First-principles data

Compound & Space group & Case & Method & Remark & γ$_{surf}$ [J/m^2] \\
\hline
Cr3Ga & Pm-3n & (111) surface, ending in half a plane of Ga over 3 Cr & r2SCAN & - & 1.83 \\
(001) Ge3 Ni5 surface & No. 15 & terminated by half a plane of Ge over Ni & r2SCAN & - & 1.53 \\
TlNO3-III & Pnma & (010) surface, ending in half a plane of Tl over O, N2O4, O, 2 Tl and O & r2SCAN & - & 0.17 \\
LaSeF (lanthanum fluoroselenide) & No. 194 & (0001) slab, terminated by half a plane of LaF over Se & r2SCAN & - & 0.80 \\
(010) Er3 Fe1 Si3 surface & No. 12 & terminated by Er3 Fe1 Si3 over Er3 Fe1 Si3 & r2SCAN & - & 1.76 \\
(01$\bar{1}$2) Ba4 O6 Pt1 surface & No. 167 & terminated by half a plane of Ba over O & r2SCAN & The ionisation energy lies outside the usual range, so it may be wrong & 0.91 \\
(10$\bar{1}$1) La3 N1 Zn1 surface & No. 167 & terminated by half a plane of N over La & r²SCAN+rVV10 & - & 1.19 \\
Ba3Sn5 & Cmcm & (110) surface, ending in Sn over Ba & r2SCAN & - & 0.60 \\